La3Au2 (I4/mmm) by r2SCAN+SOC -> density of states N(E) averaged over approximately EF ± 0.2 eV 0.847 states/eV per atom
SrMg6Al2 (P4/mmm), +1.5% biaxial strain in the (001) plane by r2SCAN meta-GGA (remark: doubtful) -> density of states N(E) averaged over approximately EF ± 0.2 eV 0.333 states/eV per atom, strain-induced change in total energy 1.901 meV/atom
Ba4Ga3Pb (Pmm2) by DFT-LDA -> density of states N(E) averaged over approximately EF ± 0.2 eV 1.060 states/eV per atom
YZnIn (P63/mmc, #194) by HSE06 hybrid DFT -> density of states N(E) averaged over approximately EF ± 0.2 eV 0.319 states/eV per atom
IrCuAl2 (Cmme, #67), at 3 GPa by HSE12s+SOC -> density of states N(E) averaged over approximately EF ± 0.2 eV 0.051 states/eV per atom
NbCoNiAl (F-43m), -1% biaxial strain in the (001) plane by revTPSS -> density of states N(E) averaged over approximately EF ± 0.2 eV 0.797 states/eV per atom, average band velocity magnitude at EF 2.487 10⁵ m/s, spin polarization near EF -48.09 %, maximum site-projected spin moment 0.868 μ_B, strain-induced change in total energy 0.519 meV/atom, mean in-plane stress σ∥ (positive = tensile) -0.573 GPa
Sr2TiBiSe6 (R-3, #148) by HSE06 hybrid DFT (remark: doubtful: the average over energy may be far from the value at the Fermi level itself, and can even change the other way) -> density of states N(E) averaged over approximately EF ± 0.2 eV 0.485 states/eV per atom
K2FeRuO6 (R3m, #160), -0.5% uniaxial strain along [0001] by OFR2 -> density of states N(E) averaged over approximately EF ± 0.2 eV 0.269 states/eV per atom, spin polarization near EF -11.51 %, maximum site-projected spin moment 1.356 μ_B
TiMoRu2 (P4/mmm), +0.8% biaxial strain in the (100) plane by r2SCAN meta-GGA (remark: doubtful: the average over energy may be far from the value at the Fermi level itself, and can even change the other way) -> density of states N(E) averaged over approximately EF ± 0.2 eV 0.712 states/eV per atom
Ba4PdCuZn2 (P-6m2, #187) by HSE06+D3(BJ) -> density of states N(E) averaged over approximately EF ± 0.2 eV 0.867 states/eV per atom
ZrFe2Sn (Fm-3m, #225), on the lattice of ZrRu2Sn by WC -> density of states N(E) averaged over approximately EF ± 0.2 eV 1.634 states/eV per atom, average band velocity magnitude at EF 1.773 10⁵ m/s, spin polarization near EF -54.35 %, maximum site-projected spin moment 1.882 μ_B
Fe3Al2Si (P-3m1, #164), +2% biaxial strain in the (0001) plane, other dimensions held by r2SCAN meta-GGA (remark: doubtful) -> density of states N(E) averaged over approximately EF ± 0.2 eV 0.800 states/eV per atom, spin polarization near EF -67.43 %, maximum site-projected spin moment 1.011 μ_B, strain-induced change in total energy 11.26 meV/atom, mean in-plane stress σ∥ (positive = tensile) 7.594 GPa
PtO (platinum monoxide) (F-43m, #216) by DFT-LDA -> density of states N(E) averaged over approximately EF ± 0.2 eV 1.489 states/eV per atom, average band velocity magnitude at EF 2.993 10⁵ m/s
CoNiAl2 (P4/mmm, #123) by HSE06 hybrid DFT -> density of states N(E) averaged over approximately EF ± 0.2 eV 0.229 states/eV per atom, average band velocity magnitude at EF 8.420 10⁵ m/s
Mo2VSi2 (P4/mbm, #127), +2.4% biaxial strain in the (001) plane, other dimensions held by TM -> density of states N(E) averaged over approximately EF ± 0.2 eV 0.862 states/eV per atom
VFe6Ir (P4/mmm, #123) by r2SCAN meta-GGA (remark: doubtful) -> density of states N(E) averaged over approximately EF ± 0.2 eV 0.426 states/eV per atom, spin polarization near EF -4.23 %, maximum site-projected spin moment 2.809 μ_B